Simulation summary

Formula  Space group  Functional  Bulk elastic modulus [GPa]
CNNb2  P4/mmm  PBE  305